We ran r²SCAN+rVV10 on one adsorbed Pd atom on an Rh(110) substrate (remark: this method missed its lab check on barriers; the slab's magnetism may be an artefact) and found that its activation energy for adatom hopping along the easiest direction is 0.561 eV, its second-lowest directional hopping barrier for surface diffusion is 1.376 eV and its surface exchange barrier is 1.019 eV.